Computed values

| crystal | symmetry | case | theory | remark | result |
|---|---|---|---|---|---|
| fluorinated monoclinic HfO2(-111), with 18.3 F per nm² | - | reaction Hf(DME)* + 4 F* → Hf vacancy + HfF4(DME)(g) (DME = 1,2-dimethoxyethane) at a top Hf atom (originally bonded to 6 F; already out on the surface, 6.3 Å from its lattice site), in a rebuilt form of the surface, 1.31 nm² cell | HSE06-D3(BJ)//r2SCAN+rVV10 | not checked against measurements; includes a rearrangement of the surface; the surface has many rebuilt forms, and lower ones may exist; the surface is metastable, as it has a lower form | energy cost of releasing the etch product from the surface into the gas phase 3.56 eV |
| SiH3SiH2(ads) on TaSi2(10-12) (Si-term., 7.9 CH3/nm² preadsorbed) | - | A = 1.53 nm² | r2SCAN+rVV10//rev-vdW-DF2 | the same calculation in rev-vdW-DF2 missed its lab check on clean surfaces; the surface itself rearranges; the layer rearranges into a higher form than its reference, and a lower one may exist; an adsorbed state may be short-lived; the layer has a lower arrangement that the search missed | E_f (vs. SiH4(g), H2(g)) -0.78 eV |
| clean Si(001)-2×1, calculated in a cell of four dimers | - | neutral Ga atom on Si's site, 1.18 nm² cell | RPBE//r2SCAN+rVV10 | r2SCAN+rVV10 missed its lab check; includes a rearrangement of the surface; may include the trapping of the dopant's carrier | energy change on moving the atom from the ninth to the second layer -0.36 eV |
| 2H-phase MoS2 (P63/mmc) with 1% Cl-for-S substitution (dopant concentration 3.7×10²⁰ cm⁻³) | - | bulk layered crystal, periodic array of neutral dopants, at the undoped r2SCAN+rVV10 lattice, a competing form, site symmetry 3m | r2SCAN+rVV10 | not checked against measurements | energy relative to the preferred form with site symmetry m 0.06 eV; ⟨dNN⟩ around Cl 2.521 Å; shift of Cl away from its nominal lattice site 0.13 Å; total magnetic moment per dopant 0.94 Bohr magnetons |
| Q³ α-cristobalite SiO2(101) surface (4.9 SiOH nm⁻²) | - | band of the O-H stretch of weakly hydrogen-bonded OH bonded to Si (3 modes per cell) at the reacting site before the step La-O-H* + HfCl4 → La-O-HfCl3* + HCl (earlier: LaCp3 binds at O-H and loses Cp as CpH, then H2O replaces the grafted group's Cp with OH, releasing CpH (twice)), simulation cell of 1.6 nm² | r2SCAN+rVV10 | such values missed their lab check in r2SCAN+rVV10; other bonds also changed, which the equation doesn't show; rough for a hydrogen-bonded group | anharmonic frequency (Morse estimate) 3569 cm^-1 |
| V-substituted ZnO (P63mc, Zn-site dopant fraction 6.25%, dopant concentration 2.6×10²¹ cm⁻³) | - | neutral dopants in a periodic supercell, undoped r2SCAN lattice parameters | r²SCAN | not checked against measurements | mean linear strain ε_lin if the fixed-cell constraint were released 0.393 %; relative change in lattice parameter c on relaxing the cell 0.322 %; basal-plane strain upon cell relaxation 0.428 %; doping-induced linear strain coefficient β (ε = βN) 1.48 Å3; computed band gap change due to dopant-induced lattice strain alone -0.016 eV |
| SiBr4* dissociation to SiBr3* and Br* on Mo/Si-terminated t-MoSi2(110) | - | - | rev-vdW-DF2 | this method missed its lab check; the barrier may be too low, as DFT didn't follow the whole path | ETS − EIS, with the adsorbed reactant as initial state 0.33 eV; saddle-point energy with respect to the gaseous reactant -2.19 eV |
| GaN | - | (Cd_Ga + v_N) complex, charge +1, spin 1/2, about Cs symmetry, nucleus: Ga with 4 N at 1.89 to 1.96 Å, 3.18 Å from the atom with the most spin | r2SCAN on HSE06 geometries | this charge is never the stable one | local spin population from Voronoi analysis 0.000 electrons |
| SiO2/Si(110) stack | - | Si atom (bonded to 2 H at 1.48 to 1.50 Å and 2 Si at 2.33 to 2.34 Å; bonded to the added H; 0.1 Å into the Si from the interface) at interstitial H (charge -1; 1.3 Å into the amorphous SiO2 from the interface) in a stack | HSE06 ΔSCF | atoms' shifts narrowly missed their lab check; one small model of the interface; the frozen core made Si's shifts 12% too large in test molecules | change in the same atom's Si 2p binding energy on introducing the defect -0.50 eV |
| NiSi | Pnma | free-standing (100) slab, 1.28 nm thick,, 20-atomic-layer slab, both surfaces Si-terminated, unrelaxed spacing of 0.87 Å to the subsurface Ni layer, ordered Cl adlayer (5.4 atoms/nm²) on the top surface, T = 300 K, transport along [010] | r²SCAN | not checked against measurements | Sharvin conductance per unit width with EF shifted by -0.2 eV 8.82 G₀/nm; Sharvin conductance per unit width with EF shifted by -0.1 eV 8.43 G₀/nm; Sharvin conductance per unit width with EF shifted by +0.1 eV 8.40 G₀/nm; Sharvin conductance per unit width with EF shifted by +0.2 eV 8.38 G₀/nm |
| ruthenium at the coincidence-lattice interface of molybdenum (110) with the nitrogen-terminated (111) face of TiN | - | ground-state solute site, one solute per 0.98 nm² of interface, lattice-matched at 14:13 surface cells with a 0.8° twist, TiN strained by 0.2% and -2.7% | r²SCAN | an idealized interface, with no sites tried inside the TiN | distance between the ruthenium solute and its closest molybdenum neighbor 2.67 Å; distance between the ruthenium solute and its closest nitrogen neighbor 3.57 Å; Bader charge on the Ru solute atom -0.83 e; volume of the Voronoi polyhedron around the Ru solute 15.8 Å3 |
| β-Ga2O3 | C2/m | (F_O + Fe_Ga) complex, charge 0, spin 2, on the O site with 3 Ga at a mean 1.91 Å and the Ga site with 6 O at a mean 2.00 Å, about C1 symmetry, nucleus: O with 3 Ga at 1.84 to 2.03 Å and 1 Fe at 2.13 Å, 2.13 Å from the atom with the most spin | r2SCAN on HSE06 geometries | - | local spin population from Voronoi analysis 0.048 electrons |